Relaxed structures from a DFT study of an ordered monolayer of the thiol C11H25NS (R-SH → RS* + H*, R = 11-aminoundecyl, H* on a surface anion) on bare rutile SnO2(110)

They can include metastable forms, forms that only their symmetry keeps from distorting, and reference structures, such as a clean host or a free molecule. Many lattices were held, and may come from another functional. Learned potentials proposed many of the starting structures, and made any amorphous part.

A slab (11 C, 25 H, 1 N, 32 O, 1 S and 16 Sn atoms), relaxed in rev-vdW-DF2 with the first 24 atoms held:
86
Lattice="5.2423 3.6658 0 -3.8451 5.4987 0 0 0 48" pbc="T T F"
O 0.697 4.582 1
O 3.318 6.415 1
Sn -0.614 3.666 2.164
Sn 2.007 5.498 2.164
O 0.594 1.937 2.285
O 3.216 3.77 2.285
O -1.823 5.394 2.286
O 0.799 7.226 2.286
Sn 2.619 1.833 2.57
Sn 5.24 3.666 2.57
O 0.697 4.582 3.616
O 3.318 6.415 3.616
O 2.619 1.833 4.556
O 5.24 3.666 4.556
Sn 0.696 4.582 5.634
Sn 3.317 6.415 5.634
O 0.139 2.589 5.745
O 2.76 4.421 5.745
O -1.367 4.743 5.744
O 1.254 6.576 5.744
Sn 1.308 0.917 5.898
Sn 3.93 2.749 5.898
O 2.619 1.833 7.166
O 5.24 3.666 7.166
O 0.68 4.608 7.766
O 3.294 6.444 7.762
O 0.54 1.99 9.143
Sn -0.642 3.667 9.074
Sn 2.013 5.525 9.081
Sn 2.6 1.858 9.24
O 3.183 3.839 9.152
O -1.802 5.358 9.232
O 0.823 7.196 9.233
Sn 5.228 3.683 9.289
O 0.719 4.541 10.366
O -1.911 2.735 10.494
O 2.528 1.951 11.27
O -0.059 0.092 11.378
Sn 0.675 4.603 12.349
O 1.194 6.568 12.447
O -1.342 4.79 12.524
Sn 3.271 6.465 12.644
Sn 1.325 0.991 12.704
O 0.117 2.677 12.733
Sn 3.862 2.758 12.681
O 2.678 4.466 12.73
O 5.226 3.679 14.019
O -1.187 7.298 13.968
H -3.359 4.81 14.569
H 1.064 5.496 14.869
S -2.177 3.206 15.115
H 3.083 3.963 15.516
H 0.772 3.079 15.631
C 1.786 5.684 15.687
C 2.373 4.396 16.241
H 1.206 6.22 16.456
H 0.298 0.746 16.624
C 1.291 3.369 16.564
H -1.235 7.168 16.556
H 2.96 4.633 17.147
C 1.856 2.118 17.231
H 0.518 3.823 17.216
C 0.789 1.079 17.558
H -1.761 4.852 17.67
H 1.067 7.754 17.859
H -0.01 1.55 18.166
H 2.382 2.4 18.163
C -2.498 5.374 18.313
C 1.665 8.05 18.742
H 0.635 5.471 18.825
H 2.991 6.346 18.765
H -1.947 5.73 19.203
C 2.225 6.803 19.423
H 0.949 8.552 19.424
H 0.234 3.153 19.669
H 2.541 4.083 19.783
C 1.161 5.76 19.755
H 2.759 7.098 20.347
C 1.736 4.505 20.413
H 0.388 6.211 20.406
C 0.682 3.427 20.639
N 1.275 2.212 21.212
H 0.588 1.456 21.264
H -0.142 3.849 21.254
H 2.204 4.773 21.381
H 1.606 2.385 22.165

A slab (11 C, 25 H, 1 N, 32 O, 1 S and 16 Sn atoms), relaxed in rev-vdW-DF2 with the first 24 atoms held:
86
Lattice="-6.4663 3.6658 0 -5.2423 -3.6658 0 0 0 48" pbc="T T F"
O -7.167 -0.917 1
O -4.546 0.916 1
Sn -5.856 0 2.164
Sn -3.235 1.833 2.164
O -4.648 -1.729 2.285
O -9.686 -0.105 2.286
O -2.027 0.104 2.285
O -7.065 1.728 2.286
Sn -2.623 -1.833 2.57
Sn -0.002 0 2.57
O -7.167 -0.917 3.616
O -4.546 0.916 3.616
O -2.624 -1.833 4.556
O -0.003 0 4.556
Sn -7.167 -0.917 5.634
Sn -4.546 0.916 5.634
O -5.103 -1.077 5.745
O -9.231 -0.756 5.744
O -2.482 0.756 5.745
O -6.61 1.077 5.744
Sn -3.934 -2.749 5.898
Sn -1.313 -0.916 5.898
O -2.623 -1.833 7.166
O -0.002 0 7.166
O -7.146 -0.949 7.763
O -4.534 0.899 7.764
Sn -5.828 -0.005 9.078
O -7.026 1.662 9.149
Sn -3.243 1.805 9.078
O -4.666 -1.694 9.226
O -9.641 -0.166 9.151
O -2.057 0.132 9.223
Sn -6.456 3.644 9.247
Sn -9.075 1.81 9.283
O -7.18 -0.899 10.362
O -4.555 0.927 10.506
O -6.405 3.555 11.279
O -9.042 1.758 11.364
Sn -7.133 -0.967 12.34
O -5.123 -1.127 12.528
O -2.426 0.755 12.54
O -9.128 -0.786 12.698
Sn -10.413 0.84 12.689
Sn -4.519 0.885 12.672
O -6.624 0.958 12.736
Sn -7.719 2.718 12.699
O -2.659 -1.814 14.022
O -6.441 3.612 13.965
H -3.196 -1.132 14.559
H -8.249 -0.295 15.029
S -4.407 0.459 15.136
H -2.055 1.109 15.364
C -2.995 1.375 15.879
C -8.419 -0.782 16.005
H -7.214 1.723 16.029
H -9.469 -0.551 16.264
H -6.435 -0.517 16.832
H -2.936 0.918 16.883
H -5.129 -3.456 17.046
C -7.467 -0.176 17.04
C -7.492 1.354 17.035
H -8.527 1.706 17.22
H -5.515 1.632 17.853
H -4.213 -1.283 18.076
H -7.719 -0.553 18.05
C -6.547 1.975 18.063
C -6.584 3.503 18.064
H -1.148 0.179 18.285
H -9.832 0.147 18.851
C -4.46 -1.664 19.088
C -10.866 0.474 19.071
H -3.282 0.86 19.077
H -6.795 1.591 19.073
H -5.496 -1.333 19.293
H -2.479 -1.382 19.918
C -3.513 -1.032 20.11
H -11.099 0.088 20.086
C -3.54 0.496 20.089
H -4.571 0.851 20.285
N -7.793 -1.069 20.91
H -1.562 0.755 20.91
H -8.729 -0.669 21.029
H -3.776 -1.394 21.124
C -2.584 1.137 21.088
H -7.188 -0.626 21.606
H -2.867 0.82 22.115

A slab (11 C, 25 H, 1 N, 32 O, 1 S and 16 Sn atoms), relaxed in rev-vdW-DF2 with the first 24 atoms held:
86
Lattice="5.2423 3.6658 0 -3.8451 5.4987 0 0 0 48" pbc="T T F"
O 0.697 4.582 1
O 3.318 6.415 1
Sn -0.614 3.666 2.164
Sn 2.007 5.498 2.164
O 0.594 1.937 2.285
O 3.216 3.77 2.285
O -1.823 5.394 2.286
O 0.799 7.226 2.286
Sn 2.619 1.833 2.57
Sn 5.24 3.666 2.57
O 0.697 4.582 3.616
O 3.318 6.415 3.616
O 2.619 1.833 4.556
O 5.24 3.666 4.556
Sn 0.696 4.582 5.634
Sn 3.317 6.415 5.634
O 0.139 2.589 5.745
O 2.76 4.421 5.745
O -1.367 4.743 5.744
O 1.254 6.576 5.744
Sn 1.308 0.917 5.898
Sn 3.93 2.749 5.898
O 2.619 1.833 7.166
O 5.24 3.666 7.166
O 0.678 4.607 7.769
O 3.297 6.447 7.765
Sn -0.642 3.668 9.08
O 3.184 3.838 9.149
Sn 2.015 5.524 9.078
Sn 2.601 1.858 9.241
O 0.54 1.99 9.155
O -1.803 5.359 9.24
O 0.824 7.194 9.241
Sn 5.228 3.681 9.29
O 0.725 4.543 10.37
O 3.327 6.397 10.5
O 2.537 1.952 11.274
O 5.175 3.748 11.384
Sn 0.684 4.603 12.352
O -1.337 4.789 12.477
O 1.2 6.562 12.528
Sn -1.956 2.802 12.649
Sn 1.324 0.978 12.687
O 0.125 2.675 12.746
Sn 3.854 2.754 12.705
O 2.684 4.466 12.734
O 5.231 3.674 14.026
O -1.208 7.284 13.973
H 1.867 8.461 14.579
H -0.308 4.507 15.018
S 2.94 6.765 15.124
H 0.456 2.077 15.451
C -0.749 3.835 15.778
H 2.032 3.963 15.946
C 0.239 2.787 16.265
H -1.113 7.126 16.428
H -1.068 4.497 16.602
C 1.55 3.394 16.764
H 4.332 3.469 17.005
H -0.236 2.199 17.071
C 2.517 2.322 17.263
H 1.217 6.643 17.474
H 1.348 4.123 17.573
C 3.829 2.888 17.803
H 2.024 1.726 18.057
H -2.531 4.855 18.272
C 0.928 7.302 18.315
H 3.615 3.605 18.619
H 3.366 6.087 18.594
H 0.391 6.655 19.038
C 2.186 7.851 18.982
H -0.293 4.257 19.292
C -2.103 3.087 19.448
H 0.341 1.833 19.595
H -3.339 4.821 19.844
C -0.796 3.613 20.041
H 1.936 3.687 20.241
H 2.625 6.118 20.197
C 0.153 2.493 20.463
H -1.243 6.825 20.526
H -1.019 4.263 20.909
C 1.489 3.002 20.995
H -0.323 1.861 21.236
N 2.365 1.883 21.351
H -0.604 7.702 21.769
H 1.32 3.603 21.906
